DFT results

GFN1-xTB (tight binding) predicts that Bi2SnSe2Te2 (R3m, No. 160) (-1.6% biaxial strain parallel to (0001)) has an energy relative to the unstrained cell of 2.715 meV/atom and a mean in-plane stress, positive in tension of -1.025 GPa.

PET-OMat-S (machine-learned potential) gives the Y-In compound Y2In (P6_3/mmc, No. 194) (+1.2% uniaxial deformation along [1-100]) (remark: without LO-TO splitting) a highest zone-center phonon of 159 cm-1.

MS2 gives TiAuGa (F-43m) (-3.6% biaxial strain in the (001) plane, other dimensions held) a calculated smallest direct gap of 0.957 eV.

GGA-PBEsol predicts that NaAl2S3I (Cm) (-2.25% biaxial strain in the (001) plane) (remark: without LO-TO splitting) has a highest zone-center phonon of 492 cm-1.

GGA-PBEsol gives Cd6S2SeTe3 (P3m1, No. 156) a bulk modulus of 47 GPa.

r²SCAN gives TlGa3Al2As6 (thallium gallium aluminum arsenide) (P3m1, No. 156) a density of 5.295 g/cm³, a mean distance to the nearest neighbour of 2.476 Å, a lattice constant a of 4.057 Å, a lattice constant c of 20.17 Å and a mean distance from the As site to its 4 nearest neighbours of 2.499 Å.

PET-OMAD-S (machine-learned potential) gives Ba2AsCl (R-3m, No. 166) a volume of 35 Å³/atom.

r2SCAN+D3(BJ) predicts that Freon 12 (Fdd2, No. 43) has a lowest optical phonon at the zone centre (negative if imaginary) of 26.65 cm⁻¹.

HSE predicts that the Pd-Pt-Ag compound Pd4PtAg4 (I4/mmm, No. 139) (+1% uniaxial deformation along [001]) has a calculated band gap of 0.0 eV.

PET-OMAD-S (machine-learned potential) predicts that MgY2HfO6 (R-3) (remark: without LO-TO splitting) has a highest zone-center phonon of 680 cm-1.

GGA-PBEsol gives the Ru-Al compound Ru5Al (P-62m, No. 189) a volume of 13 Å³/atom.

DFT-LDA gives BaGa3Si (I4mm) a density of states within about 0.4 eV of the Fermi level of 0.268 states/eV per atom.

PET-MAD-S 1.6 (machine-learned potential) gives the Ba-Pt-Zn compound BaPt2Zn3 (P6/mmm, No. 191) a volume of 20 Å³/atom.

PET-OMAD-S (machine-learned potential) gives TaPt (Cmcm) (+3% biaxial strain in the (010) plane, other dimensions held) a lowest optical phonon at the zone centre (negative if imaginary) of 70.97 cm⁻¹.

HSE gives MgLaAgGe2 (magnesium lanthanum silver germanide) (F222, No. 22) a volume of 22 Å³/atom.

DFT-LDA predicts that the Cu-Al compound Cu3Al (Pmm2, No. 25) has a calculated band gap of 0.0 eV.